Calculated properties

Compound & Case & Method & Remark & Result \\
\hline
In(SiH$_3$)$_2$ → In(SiH$_3$) + SiH$_3$ (gas phase) & - & CCSD(T)//ωB97X-D3(BJ) & not checked against measurements & bond dissociation energy at 0 K 1.18 eV \\
the gas-phase abstraction Ru(C6H6)(chd) + CH3 → Ru(cyclo[CH2CHCHCHCHCH])(C6H6) + CH4 & chd: 1,3-cyclohexadiene & ωB97X-D3(BJ) & - & reaction entropy at 298 K and 1 bar -2.6 J/(mol K); zero-point contribution to the reaction enthalpy 3.4 kJ/mol \\
initially bare anatase TiO2(101), after replacing 1.7 O per nm² by 2 Br each & 1.16 nm² cell & r²SCAN+rVV10 & - & number of broken back bonds in the cell 0.0 \\
the gas-phase dissociative electron attachment e⁻ + VCl3(NHMe) → VCl2(NHMe)⁻ + Cl & - & ωB97M-V//ωB97X-D3(BJ) & not checked against measurements & thermochemical threshold energy at 0 K 1.25 eV \\